Calculated properties

When Be2H2PO3(H2PO2)2(OH) (P1) is calculated with DFT-PBE, the formation energy is -1.5 eV per atom.
When P2S2I4 (C2/m) is calculated with r2SCAN+D4, the magnetic moment is 0.0 μB per atom.
When MnIrP (F-43m) is calculated with DFT-r2SCAN, the largest atomic moment is 3.29 μB, the magnetisation is 0.76 T, the size of the spin polarisation at Fermi level is 99 % and the lead of parallel spins over the best other order is 78 meV per magnetic atom.
We ran DFT-r2SCAN on SrPdSn2Bi (I4mm) and found that its formation energy is -0.5 eV per atom.
We ran r2SCAN+rVV10 on BeSbF5 (Pna2_1) and found that its formation energy is -2.9 eV per atom.
We ran DFT-PBE on UIrGe2 (Immm) and found that its formation energy is -0.4 eV per atom.
When Rh2Pd2PtIn6 (P4/mmm) is calculated with DFT-PBE, the bulk modulus is 117 GPa.
When Ho4GeO4 (Cmmm) is calculated with DFT-PBE, the formation energy is -2.7 eV per atom.
When NaGd3F10 (R3) is calculated with DFT-PBE, the magnetic moment is 0.5 μB per atom.
We ran HSEsol on KYSiS4 (P2_1) and found that its calculated band gap is 3.8 eV.
When Nb3TeI4Br3 (P3m1) is calculated with r2SCAN+rVV10, the density is 5.77 g/cm³, the energy above competing phases is -7 meV/atom and the cohesive energy is 3.86 eV/atom.
When ReRuAl2 (P4/nmm) is calculated with DFT-r2SCAN, the volume is 14 Å³ per atom.
We ran r2SCAN+rVV10 on BaBeI4 (P4/nbm) and found that its magnetic moment is 0.0 μB per atom.
When Mg3ZrAu4 (Im-3m) is calculated with DFT-r2SCAN, the bulk modulus is 107 GPa.
We ran DFT-r2SCAN on Cs3Mo3Se4 (P63/m) and found that its density is 4.36 g/cm³, its energy above competing phases is 45 meV/atom, its cohesive energy is 3.86 eV/atom and its states at Fermi level is 0.04 per eV per atom.
We ran DFT-r2SCAN on Lu2ScCoC4 (Immm) and found that its bulk modulus is 179 GPa.